monoclinic InTi5Se2S6 (C2/m, No. 12) was studied in DFT (r2SCAN), where its C44 equals 40.2 GPa, its C55 equals 35.3 GPa, its C66 equals 43.6 GPa, its C15 equals 1.2 GPa, its C25 equals 3.9 GPa and its C35 equals 13.2 GPa.
Within DFT (r2SCAN), monoclinic Pd4Au3Zn2 (C2/m, No. 12) is found to have a C11 of 215 GPa, a C12 of 155 GPa, a C13 of 122 GPa, a C22 of 180 GPa, a C23 of 154 GPa and a C33 of 193 GPa.
Sc6SiS5 (C2/m) was studied in DFT (r2SCAN), where its C44 equals 78.8 GPa, its C55 equals 79.4 GPa, its C66 equals 62.8 GPa, its C15 equals -22.8 GPa, its C25 equals 22.7 GPa and its C35 equals 0.7 GPa.
orthorhombic VRh4Ir (Cmmm, No. 65) was studied in DFT (r2SCAN), where its C11 equals 442 GPa, its C12 equals 203 GPa, its C13 equals 222 GPa, its C22 equals 468 GPa, its C23 equals 195 GPa and its C33 equals 449 GPa.
Within DFT (r2SCAN), orthorhombic Tl3VO4 (Imm2, No. 44) is found to have a C11 of 66.7 GPa, a C12 of 22.5 GPa, a C13 of 17.4 GPa, a C22 of 46.9 GPa, a C23 of 18.1 GPa and a C33 of 30.8 GPa.
Na2H4Te2O7 (P-1) was studied in DFT (r2SCAN), where its C24 equals 1.6 GPa, its C25 equals 4.8 GPa, its C26 equals -0.6 GPa, its C34 equals -5.2 GPa, its C35 equals 7.1 GPa and its C36 equals -1.6 GPa.
monoclinic SrTeO3 (P2_1/c, No. 14) was studied in DFT (r2SCAN), where its C46 equals -2.8 GPa.
Sr3Rh4Cu2 (C2/m) was studied in DFT (r2SCAN), where its C44 equals 41.2 GPa, its C55 equals 22.2 GPa, its C66 equals 20.1 GPa, its C15 equals -13.7 GPa, its C25 equals 12.6 GPa and its C35 equals 18.4 GPa.
Within DFT (r2SCAN), tetragonal TlSb4F13 (I-4, No. 82) is found to have a C16 of 4.8 GPa.
monoclinic RbNbO(P2O7) (P2_1/c, No. 14) was studied in DFT (r2SCAN), where its C44 equals 10.7 GPa, its C55 equals 17.5 GPa, its C66 equals 33.0 GPa, its C15 equals 2.9 GPa, its C25 equals 1.3 GPa and its C35 equals -5.2 GPa.
tetragonal Ag2SiAs2 (I-42d, No. 122) was studied in DFT (r2SCAN), where its C11 equals 133 GPa, its C12 equals 36.3 GPa, its C13 equals 61.0 GPa, its C33 equals 118 GPa, its C44 equals 25.4 GPa and its C66 equals 18.7 GPa.
Within DFT (r2SCAN), orthorhombic Sr2Ag5Al5 (Amm2, No. 38) is found to have a C11 of 130 GPa, a C12 of 33.3 GPa, a C13 of 47.2 GPa, a C22 of 95.3 GPa, a C23 of 45.0 GPa and a C33 of 108 GPa.
Within DFT (r2SCAN), monoclinic HfTaNiP (P2_1/m, No. 11) is found to have a C11 of 361 GPa, a C12 of 153 GPa, a C13 of 130 GPa, a C22 of 348 GPa, a C23 of 151 GPa and a C33 of 311 GPa.
monoclinic ZrTi2Ni3PdAs4 (Pm, No. 6) was studied in DFT (r2SCAN), where its C11 equals 212 GPa, its C12 equals 101 GPa, its C13 equals 96.4 GPa, its C22 equals 222 GPa, its C23 equals 110 GPa and its C33 equals 261 GPa.
Within r²SCAN+rVV10, triclinic C12H10Cl2HgN4 (P-1, No. 2) is found to have a C24 of -0.7 GPa, a C25 of 3.4 GPa, a C26 of -4.3 GPa, a C34 of -0.3 GPa, a C35 of -4.5 GPa and a C36 of -1.7 GPa.
hexagonal ZrNiGa (P-62m, No. 189) was studied in DFT (r2SCAN), where its C11 equals 261 GPa, its C12 equals 79.6 GPa, its C13 equals 121 GPa, its C33 equals 217 GPa and its C44 equals 103 GPa.
Within DFT (r2SCAN), tetragonal MgNb5O8 (P4/m, No. 83) (remark: elastically unstable) is found to have a C16 of -14.5 GPa.
NaBa4CuO4(CO3)2 (I-42m) was studied in DFT (r2SCAN), where its C11 equals 146 GPa, its C12 equals 49.4 GPa, its C13 equals 40.0 GPa, its C33 equals 139 GPa, its C44 equals 20.0 GPa and its C66 equals 52.1 GPa.
K4Al3Si3O12Cl (P-43n) was studied in DFT (r2SCAN), where its C11 equals 117 GPa, its C12 equals 61.4 GPa and its C44 equals 41.6 GPa.
Within DFT (r2SCAN), rhombohedral SiO2 (R-3, No. 148) is found to have a C15 of 7.1 GPa.
Within DFT (r2SCAN), orthorhombic RbAu3Ga2 (Pnma, No. 62) is found to have a C11 of 96.1 GPa, a C12 of 56.4 GPa, a C13 of 56.9 GPa, a C22 of 85.7 GPa, a C23 of 50.4 GPa and a C33 of 99.9 GPa.
orthorhombic RhPtB (Pmn2_1, No. 31) was studied in DFT (r2SCAN), where its C44 equals 73.9 GPa, its C55 equals 48.3 GPa and its C66 equals 119 GPa.
Within DFT (r2SCAN), orthorhombic ordered Ba0.375Sr0.375Ca0.25 (Immm, No. 71) is found to have a C44 of 9.9 GPa, a C55 of 10.9 GPa and a C66 of 9.9 GPa.
Y3Pt2Ga9 (Immm) was studied in DFT (r2SCAN), where its C44 equals 73.0 GPa, its C55 equals 82.7 GPa and its C66 equals 39.8 GPa.
monoclinic ZnV2O4 (Cm, No. 8) was studied in r²SCAN+U, where its C11 equals 272 GPa, its C12 equals 144 GPa, its C13 equals 144 GPa, its C22 equals 288 GPa, its C23 equals 137 GPa and its C33 equals 312 GPa.
Within DFT (r2SCAN), orthorhombic DyPdAs (Pnma, No. 62) is found to have a C44 of 59.3 GPa, a C55 of 49.8 GPa and a C66 of 67.8 GPa.
Ba2CaAg3Sb4 (P-4m2) was studied in r²SCAN+rVV10, where its C11 equals 79.0 GPa, its C12 equals 40.2 GPa, its C13 equals 36.0 GPa, its C33 equals 80.4 GPa, its C44 equals 27.4 GPa and its C66 equals 20.5 GPa.
triclinic C4H6Ag2F6O7S2 (P-1, No. 2) was studied in r²SCAN+rVV10, where its C45 equals 1.2 GPa, its C46 equals 1.5 GPa and its C56 equals -0.7 GPa.
Within DFT (r2SCAN), tetragonal Hf2In5 (P4/mbm, No. 127) is found to have a C11 of 142 GPa, a C12 of 42.4 GPa, a C13 of 47.2 GPa, a C33 of 186 GPa, a C44 of 53.8 GPa and a C66 of 39.3 GPa.
Within r²SCAN+U, BaCoRuO5 (P-1) is found to have a C24 of 16.5 GPa, a C25 of 24.8 GPa, a C26 of -19.6 GPa, a C34 of -45.0 GPa, a C35 of 16.0 GPa and a C36 of -11.0 GPa.
Within DFT (r2SCAN), orthorhombic Sc3RhN (Cmcm, No. 63) (remark: elastically unstable) is found to have a C44 of -20.1 GPa, a C55 of 70.7 GPa and a C66 of 53.9 GPa.
Within r²SCAN+rVV10, C4H9CuNO3 (P21/c) is found to have a C11 of 26.4 GPa, a C12 of 9.1 GPa, a C13 of 11.0 GPa, a C22 of 30.4 GPa, a C23 of 22.1 GPa and a C33 of 51.1 GPa.